First-principles data

* α-cristobalite SiO2(101) with 4.9 single silanols per nm², band of the Si-O stretch of OH bonded to Si (mixed with the motion of the slab's own bonds; bend of OH bonded to Si; 7 modes per cell) at the reacting site before the step Hf-O-H* + ZrCl4 → Hf-O-ZrCl3* + HCl (earlier: HfCl4 binds at O-H and loses Cl as HCl, then H2O replaces the grafted group's Cl with OH, releasing HCl (three times)), 1.6 nm² cell: r2SCAN+rVV10 (remark: such values missed their lab check in r2SCAN+rVV10) lowest harmonic frequency in the band 891 cm⁻¹, highest harmonic frequency in the band 981 cm⁻¹
* pristine Ru(0001) slab, band of the antisymmetric deformation of CH3 bonded to three Ru (2 modes per cell) at the reacting site after the step AlMe2(OiPr) → AlMe(OiPr)* + Me*, 1.0 nm² cell: r2SCAN+rVV10 (remark: such values missed their lab check in r2SCAN+rVV10; the product may have lower forms) lowest harmonic frequency in the band 1301 cm⁻¹, highest harmonic frequency in the band 1329 cm⁻¹